Computed values

Ag2SnTeSe2 (Cmc21)
functional: HSE06+D3
calculated electronic band gap: 0.86 eV

tetragonal CaIrSi3 (#107)
functional: r²SCAN
shear modulus μ: 47 GPa
elastic modulus: 124 GPa

orthorhombic Ca3Pd2As3 (#63), no spin
functional: r²SCAN
average volume per atom: 21.8 Å3/atom

monoclinic rubidium cyanamide (#12), element: C, hole: whole
functional: r2SCAN, with a whole hole
C K-edge energy at the first inflection point (full core hole): 287.2 eV
C K-edge first-peak energy with a full core hole: 287.6 eV
absorption cross-section at the first C K-edge peak with a full core hole: 11.366 Mb
energy of the strongest C K-edge peak (full core hole): 287.6 eV

AgGaTe2 (I-42d)
functional: G0W0 with the Wannier-Mott model (from r2SCAN)
remark: with the binding by the Wannier-Mott model
calculated G0W0+BSE optical gap: 1.22 eV
measured: band gap = 1.32 eV (chalcopyrite, direct)

ZrSnO4 (Cmmm)
functional: HSE
remark: without LO-TO splitting
maximum zone-center phonon frequency (no LO-TO splitting): 775 cm^-1

low cristobalite (silicon(IV) oxide)
functional: r2SCAN+rVV10
ρ_calc: 2.47 g cm⁻³
E_compound − E_competing phases: 16 meV/atom
cohesion energy: 6.54 eV/atom
measured: density = 2.3 g/cm³ (cristobalite, tetragonal), cohesive energy = 6.4 eV per atom (α-cristobalite)

trigonal Sr3CaIr2O9 (#164)
functional: r²SCAN
ρ_calc: 6.92 g cm⁻³
E_compound − E_competing phases: 38 meV/atom
cohesion energy: 5.29 eV/atom
density of states at the Fermi energy: 0.15 per eV per atom

monoclinic Li3ZnAl2 (#11)
functional: r²SCAN
λ⟨ω²⟩ (r2SCAN, with any SOC correction): 214 meV²
Allen-Dynes logarithmic average frequency ωln (r2SCAN, any SOC correction included): 24.4 meV

hexagonal Y3Co8Sn4 (#186)
functional: r²SCAN
shear modulus μ: 48 GPa
elastic modulus: 127 GPa

triclinic Bi3InTa4O16 (#1)
functional: HSE
net magnetic moment μ: 0.00 μB/atom

cubic Ca5Ir6O18 (#204), (321) face
functional: r²SCAN
remark: perhaps lowered by a distortion
specific surface energy: 0.73 J/m^2